Simulation summary

amorphous phase of InGaZnO4 (270 K/ps quench), O atom (neighbours Ga at 1.81 Å (which has 3 O), Zn at 1.98 Å (4 O), In at 2.12 Å (5 O); 2.85 Å from the defect) at an O vacancy (charge +1; the missing O was bonded to 1 In, 1 Ga and 2 Zn; nearest metals Ga at 1.9 Å, In at 2.2 Å, Zn at 2.4 Å, Zn at 2.6 Å and Ga at 3.4 Å) / DFT (r2SCAN) (remark: not checked against measurements; a learned potential made the glass; this form is never the stable one in HSE06) / oxygen-17 isotropic hyperfine coupling (HFC): -44.9 MHz / smallest-magnitude ¹⁷O A-tensor principal component: -34.3 MHz / principal value of A(¹⁷O) with the second-largest magnitude: -34.9 MHz / principal ¹⁷O HFCC (largest in magnitude): -65.6 MHz